DFT results

Task: estimate the rev-vdW-DF2 result for star-C4 adsorbed on Si-terminated IrSi(011) (axes b < a < c) (star-C4: three bare carbon atoms around a fourth).
Answer: net adsorbate charge (Bader partitioning of the electron density) -1.99 e, ΔWF on adsorption, 1.57 nm² per adsorbate 0.05 eV and highest unscaled harmonic adsorbate frequency ω_max 1249 1/cm

Q: What does r2SCAN+rVV10 give for NH3 on GaAs(110) with full OH coverage of the top Ga atoms and full H coverage of the top As atoms (one per atom) (adsorbed as the whole molecule, 0.74 per square nanometre) (remark: the surface is metastable, as it has a lower form; at best metastable, as a reacted form is lower in r2SCAN+rVV10; a bond of the surface opens)?
A: The Bader net charge on the adsorbed molecule or its fragments is 0.14 e and the ΔE_vac on adsorption is -0.68 eV.

Q: What does r2SCAN+rVV10 give for HCl(ads) on surface-fluorinated monoclinic-phase ZrO2(-111) with 18.0 F per 100 Å² (adsorbed as the whole molecule, 0.75 per square nanometre) (remark: the surface is metastable, as it has a lower form; a bond of the surface opens)?
A: The Bader net charge on the adsorbed molecule or its fragments is 0.05 e and the ΔE_vac on adsorption is -0.02 eV.

Q: What does r2SCAN+rVV10 give for SiH3(NEt2) adsorbed on Si(100)-(2×1), with one OH and one H on each dimer, and every OH on the same side of the row (adsorbed as the whole molecule, 0.85 per square nanometre)?
A: The Bader net charge on the adsorbed molecule or its fragments is 0.07 e and the ΔE_vac on adsorption is -0.25 eV.

Task: estimate the r2SCAN+rVV10 result for Cl* on GaN(10-10) (1 NH2 per top-layer Ga, 1 H per top-layer N) (adsorbate loading of 1.01 per nm²).
Answer: Bader net charge on the adsorbed molecule or its fragments -0.79 e, ΔE_vac on adsorption 0.76 eV and unsigned net spin moment of the adsorbate by Hirshfeld population analysis 0.00 μ_B

Q: What does r2SCAN+rVV10 give for CO2 adsorption on isolated single-layer h-BN without a substrate (adsorbed as the whole molecule, 0.74 per square nanometre)?
A: The Bader net charge on the adsorbed molecule or its fragments is -0.01 e and the ΔE_vac on adsorption is 0.00 eV.

Q: What does rev-vdW-DF2 give for CH2C(C)CH2(ads) on nitrogen-terminated ε-TaN(10-11)?
A: The net adsorbate charge (Bader partitioning of the electron density) is -1.56 e, the ΔWF on adsorption, 1.12 nm² per adsorbate is 0.07 eV and the highest unscaled harmonic adsorbate frequency ω_max is 3126 1/cm.

Task: estimate the r2SCAN+rVV10 result for ZrCp(NMe2)3 adsorbed on amorphous InGaZnO4 with 6.9 OH per nm² (adsorbed as the whole molecule, 0.86 per square nanometre) (remark: one small patch, and a learned potential made the glass; the surface is metastable, as it has a lower form; at best metastable, as a reacted form is lower in r2SCAN+rVV10).
Answer: Bader net charge on the adsorbed molecule or its fragments 0.21 e and ΔE_vac on adsorption -0.87 eV

Task: estimate the rev-vdW-DF2 result for Si-terminated Mo3Si(110) slab with adsorbed cyclo[CH2CH2CH2CH2CH].
Answer: net adsorbate charge (Bader partitioning of the electron density) -0.60 e, ΔWF on adsorption, 1.35 nm² per adsorbate -0.38 eV and highest unscaled harmonic adsorbate frequency ω_max 2993 1/cm

Q: What does r2SCAN+rVV10 give for atomic F adsorbed on hydroxylated anatase TiO2(001), with 4.7 terminal OH per nm² (coverage 0.78 per nm²) (remark: the real surface's reconstruction is left out)?
A: The Bader net charge on the adsorbed molecule or its fragments is -0.74 e, the ΔE_vac on adsorption is 0.03 eV and the unsigned net spin moment of the adsorbate by Hirshfeld population analysis is 0.00 μ_B.

Q: What does rev-vdW-DF2 give for MoO2(acac)2 adsorbed on Mo(110) precovered with 11.4 Si per nm² (1.75 nm² cell, acac: acetylacetonate)?
A: The net adsorbate charge (Bader partitioning of the electron density) is -1.58 e, the work function change upon adsorption, ΔΦ is -1.36 eV and the highest unscaled harmonic adsorbate frequency ω_max is 3114 1/cm.

Task: estimate the rev-vdW-DF2 result for RhCl(CO)2 on H/Rh(111) at an H precoverage of 11.9 atoms/nm² (supercell area of 1.01 nm²).
Answer: net adsorbate charge (Bader partitioning of the electron density) -0.27 e, work function change upon adsorption, ΔΦ 0.19 eV and highest unscaled harmonic adsorbate frequency ω_max 2014 1/cm

Q: What does r2SCAN+rVV10 give for Zr(NMe2)4 adsorbed on amorphous Si3N4 with 4.3 NH2 and 4.3 NH per nm² (adsorbed as the whole molecule, 0.86 per square nanometre) (remark: partly dissociated, with a bond stretched by over 18%; one small patch, and a learned potential made the glass; the surface is metastable, as it has a lower form; a bond of the surface opens)?
A: The Bader net charge on the adsorbed molecule or its fragments is -0.03 e and the ΔE_vac on adsorption is -0.14 eV.

Q: What does rev-vdW-DF2 give for adsorbed BF on Ru(0001)?
A: The net adsorbate charge (Bader partitioning of the electron density) is -0.04 e, the ΔWF on adsorption, 1.02 nm² per adsorbate is 0.22 eV and the highest unscaled harmonic adsorbate frequency ω_max is 1240 1/cm.

Q: What does r2SCAN+rVV10 give for BEt3 adsorbed on α-cristobalite SiO2(101) with 4.9 single silanols per nm² (adsorbed as the whole molecule, 0.61 per square nanometre)?
A: The Bader net charge on the adsorbed molecule or its fragments is -0.01 e and the ΔE_vac on adsorption is -0.08 eV.

Task: estimate the rev-vdW-DF2 result for AlH(N(CH3)3) adsorbed on Al/Sc-terminated Al3Sc(111).
Answer: net adsorbate charge (Bader partitioning of the electron density) -0.35 e, ΔWF on adsorption, 1.16 nm² per adsorbate -1.75 eV and highest unscaled harmonic adsorbate frequency ω_max 3043 1/cm

Q: What does rev-vdW-DF2 give for cyclo[C(O)CCHCHCH](ads) on Cu(111)?
A: The net adsorbate charge (Bader partitioning of the electron density) is -1.08 e, the ΔWF on adsorption, 0.9 nm² per adsorbate is -0.28 eV and the highest unscaled harmonic adsorbate frequency ω_max is 3103 1/cm.

Q: What does rev-vdW-DF2 give for the OH adsorbate on the Al/Ni-terminated NiAl(110) facet?
A: The net adsorbate charge (Bader partitioning of the electron density) is -0.89 e, the ΔWF on adsorption, 0.94 nm² per adsorbate is -0.51 eV and the highest unscaled harmonic adsorbate frequency ω_max is 3595 1/cm.

Task: estimate the r2SCAN+rVV10 result for RuO4 adsorbed on the hydroxylated α-Al2O3 (0001) surface (15.3 bridging OH nm⁻²) (adsorbed as the whole molecule, 0.73 per square nanometre) (remark: the gap nearly closes, so it's sensitive to the cell and method).
Answer: Bader net charge on the adsorbed molecule or its fragments -0.10 e and ΔE_vac on adsorption 0.25 eV

Task: estimate the r2SCAN+rVV10 result for benzotriazole adsorbed on bare Ge(100), with buckled dimers (p(2×2)) (adsorbed as the whole molecule, 0.78 per square nanometre).
Answer: Bader net charge on the adsorbed molecule or its fragments 0.02 e and ΔE_vac on adsorption -1.27 eV

Task: estimate the rev-vdW-DF2 result for the CH2CCC adsorbate on the Co/Si-terminated CoSi(100) facet.
Answer: net adsorbate charge (Bader partitioning of the electron density) -2.12 e, ΔWF on adsorption, 1.17 nm² per adsorbate -0.14 eV and highest unscaled harmonic adsorbate frequency ω_max 3099 1/cm

Q: What does r2SCAN+rVV10 give for AlMe2(OiPr) adsorbed on bare monoclinic HfO2(-111) (adsorbed as the whole molecule, 0.76 per square nanometre)?
A: The Bader net charge on the adsorbed molecule or its fragments is 0.13 e and the ΔE_vac on adsorption is -0.31 eV.

Q: What does rev-vdW-DF2 give for CHCCH2O adsorbed on Co(0001)?
A: The net adsorbate charge (Bader partitioning of the electron density) is -1.23 e, the ΔWF on adsorption, 0.85 nm² per adsorbate is -0.71 eV and the highest unscaled harmonic adsorbate frequency ω_max is 2985 1/cm.

Q: What does rev-vdW-DF2 give for the SiF adsorbate on the Ni/Si-terminated NiSi(111) facet?
A: The net adsorbate charge (Bader partitioning of the electron density) is -0.03 e, the ΔWF on adsorption, 1.16 nm² per adsorbate is 0.23 eV and the highest unscaled harmonic adsorbate frequency ω_max is 799 1/cm.